Calculated properties

freestanding (-111)-oriented monoclinic HfO<sub>2</sub> (P21/c) thin film with a thickness of 6 cation layers, bare, doped with 1 La for Hf and 1 interstitial H per 44 Å² cell, dopants in the outermost cation layer by r2SCAN on r2SCAN+rVV10 geometries (remark: not checked against measurements) -> energy of solution of hexagonal La<sub>2</sub>O<sub>3</sub> with uptake of H<sub>2</sub>O and formation of monoclinic HfO<sub>2</sub> -1.861 eV per La, doping-induced shift of the dopant-side vacuum level relative to the far-side vacuum level -1.39 eV
t-ZrO<sub>2</sub> (101) slab in vacuum (P42/nmc, 6 cation layers), indexed on a 3.6 × 3.6 × 5.2 Å cell, bare, doped with 1 La for Zr and 1 interstitial H per 45 Å² cell, dopants in the second cation layer by PBEsol on r2SCAN+rVV10 geometries (remark: not checked against measurements) -> energy of solution of hexagonal La<sub>2</sub>O<sub>3</sub> with uptake of H<sub>2</sub>O and formation of monoclinic ZrO<sub>2</sub> -0.245 eV per La, doping-induced shift of the dopant-side vacuum level relative to the far-side vacuum level 0.01 eV
t-Hf<sub>0.5</sub>Zr<sub>0.5</sub>O<sub>2</sub> (101) slab in vacuum (P42/nmc, 6 cation layers), indexed on a 3.6 × 3.6 × 5.2 Å cell, Hf and Zr in alternate planes, bare, doped with 1 La for Hf and 1 interstitial H per 45 Å² cell, dopants in the middle layers by r2SCAN on r2SCAN+rVV10 geometries (remark: not checked against measurements; the doped film is only metastable) -> energy of solution of hexagonal La<sub>2</sub>O<sub>3</sub> with uptake of H<sub>2</sub>O and formation of monoclinic HfO<sub>2</sub> 0.160 eV per La, absolute change in vacuum-level offset upon doping 0.35 eV